Computed values

Within r2SCAN, the (100) YNi2Si2 surface [I4/mmm] (film 3.9 angstroms in thickness) (remark: doubtful: it includes the strain energy of another functional's geometry) is found to have a surface energy γ of 1.89 J/m². Within LDA, the (001) W2MoSi6 surface [Immm] (film 14.5 angstroms in thickness) (remark: doubtful: it includes the strain energy of another functional's geometry) is found to have a surface energy γ of 3.16 J/m². the (001) orthorhombic perovskite strontium hafnium oxide surface [Pnma] (film 8.6 angstroms in thickness) was studied in PBE (remark: doubtful: it includes the strain energy of another functional's geometry), where its surface energy γ equals 1.26 J/m². the (11-20) RuCoAl4 surface [R-3m] (film 6.1 angstroms in thickness) was studied in PBEsol (remark: doubtful: it includes the strain energy of another functional's geometry), where its surface energy γ equals 1.62 J/m². The (001) surface of Pd [Fm-3m] (13.7 Å film) was studied in r2SCAN+SOC, where its surface energy γ equals 1.75 J/m². As measured, Pd (fcc, Fm-3m) has a mean surface energy of 2.1 J/m². Within PBE+D3, the (110) B3 aluminum monophosphide surface (film 3.8 angstroms in thickness) (remark: doubtful: it includes the strain energy of another functional's geometry) is found to have a surface energy γ of 0.97 J/m². Within PBEsol, the (110) surface of MoGeSi [I4mm] (4.6 Å film) (remark: doubtful: it includes the strain energy of another functional's geometry) is found to have a surface energy γ of 2.16 J/m². Within PET-OMat-S (machine-learned potential), the (100) ordered Mg0.5Zn0.5O surface [Cmmm] (film 3.9 angstroms in thickness) is found to have a surface energy γ of 2.52 J/m². Within PBE, the (100) surface of SrNi2Ge2 [I4/mmm] (8.4 Å film) is found to have a surface energy γ of 0.97 J/m². Within MACE-MPA-0 (machine-learned potential), the (10-10) zeta′-Ag2Ga surface (film 6.8 angstroms in thickness) is found to have a surface energy γ of 0.73 J/m². the (0001) FeCo2 surface [P-3m1] (film 18.5 angstroms in thickness) was studied in LDA (remark: doubtful: it includes the strain energy of another functional's geometry), where its surface energy γ equals 2.75 J/m². Within PBE, the (111) CaF2-type cobalt disilicide surface (film 12.2 angstroms in thickness) (remark: doubtful: it includes the strain energy of another functional's geometry) is found to have a surface energy γ of 1.52 J/m². the (010) potassium trichlorocadmate surface [Pnma] (film 6.1 angstroms in thickness) was studied in PET-OMAD-S (machine-learned potential), where its surface energy γ equals 0.20 J/m². Within PET-OMat-S (machine-learned potential), the (110) ScCoTe surface [F-43m] (film 4.2 angstroms in thickness) is found to have a surface energy γ of 1.04 J/m². the (10-10) Be2Cr surface [P63/mmc] (film 3.6 angstroms in thickness) was studied in MACE-MPA-0 (machine-learned potential), where its surface energy γ equals 2.94 J/m². Within PET-OMat-S (machine-learned potential), the (111) surface of Mg3Lu [Pm-3m] (5.2 Å film) is found to have a surface energy γ of 0.74 J/m².